Computed values

We ran r2SCAN+rVV10 on Cu$_2$HgGeSe$_3$S (Cm, No. 8) and found that its E$_{form}$ is -0.31 eV/atom.
We ran r2SCANh on 1T-ZrS$_2$ (spin-restricted) and found that its E$_{form}$ is -1.84 eV/atom. Experimentally, ZrS2 (α, P-3m1) has a formation enthalpy of -577.39 kJ/mol (298 K).
When Cr$_2$IrAl$_2$B$_2$ (Cmmm, No. 65) is calculated with r2SCAN, the E$_{form}$ is -0.60 eV/atom.
When MgV$_6$O$_5$F$_{19}$ (P1, No. 1) is calculated with r2SCAN+U, the E$_{form}$ is -2.87 eV/atom.
When CuCrZrSe$_4$ (P4$_1$22, No. 91) is calculated with r2SCAN, the E$_{form}$ is -1.03 eV/atom.
We ran r2SCAN on FeSn2 (I4/mcm) and found that its E$_{form}$ is 0.12 eV/atom.
We ran r2SCAN on MnFe (Pmma) and found that its E$_{form}$ is 0.14 eV/atom.
We ran r2SCAN on LaNb7O12 (P21/c) and found that its E$_{form}$ is -2.80 eV/atom.
We ran r2SCAN on Ti$_5$Fe$_3$ (Immm, No. 71) and found that its E$_{form}$ is -0.14 eV/atom.
We ran r2SCAN on Sr4CoSbO8 (Cmmm) (no spin) and found that its E$_{form}$ is -2.48 eV/atom.
We ran r2SCAN+rVV10 on NaLa(CO$_3$)$_2$ (Pmc2$_1$, No. 26) and found that its E$_{form}$ is -2.36 eV/atom.
We ran r2SCAN on Zr$_4$MoC$_4$ (I4/m, No. 87) and found that its E$_{form}$ is -0.77 eV/atom.
We ran r2SCAN on TmAu$_3$Al$_7$ (R-3c, No. 167) and found that its E$_{form}$ is -0.55 eV/atom.
We ran r2SCAN+rVV10 on Ba2H3I (P-3m1) and found that its E$_{form}$ is -1.08 eV/atom.
When CoNiSi$_4$ (P4/mmm, No. 123) is calculated with r2SCAN, the E$_{form}$ is -0.42 eV/atom.
We ran r2SCAN on TiCoRuGa (F-43m) and found that its E$_{form}$ is -0.60 eV/atom.
When CsBa$_2$Ga$_2$F$_{11}$ (I4/mmm, No. 139) is calculated with r2SCAN, the E$_{form}$ is -3.48 eV/atom.
We ran r2SCAN on Ca$_3$Al$_2$O$_6$ (I4/mmm, No. 139) and found that its E$_{form}$ is -3.25 eV/atom. In the lab, Ca3Al2O6 (amorphous) shows a formation enthalpy of -849 kcal/mol.
We ran r2SCAN on dolomite CaMg(CO$_3$)$_2$ (R-3, No. 148) and found that its E$_{form}$ is -2.33 eV/atom. As measured, it has a formation enthalpy of -2.4166 eV/atom (298 K).
We ran r2SCAN on AcGaO3 (R-3c) and found that its E$_{form}$ is -2.96 eV/atom.
When LiTlCl$_2$ (Cmcm, No. 63) is calculated with r2SCAN+rVV10, the E$_{form}$ is -1.65 eV/atom.
When Ag2MnGeS4 (I-4) is calculated with HSE06, the E$_{form}$ is -0.56 eV/atom.
We ran r2SCAN+rVV10 on In$_4$Sn$_3$O$_{12}$ (P-1, No. 2) and found that its E$_{form}$ is -1.90 eV/atom.
When Zr$_2$NbC$_3$ (Immm, No. 71) is calculated with r2SCAN, the E$_{form}$ is -0.89 eV/atom.